{"formula": "Si at the coincidence interface of Ir(111) with O-terminated α-quartz SiO2(0001)", "case": "most stable site, one solute atom per 0.83 nm², matched at 13:4 surface cells, rotated by 13.9°, SiO2 strained by -0.4% and -0.4%", "xc": "r²SCAN", "remark": "an idealized interface, with no sites tried inside the SiO2; the partner has distorted; a lower, rearranged form isn't counted", "shortest Si-O distance from the solute [Å]": 1.62, "Bader charge of the silicon solute [e]": 2.68, "V_Vor(Si solute) [Å³]": 10.4}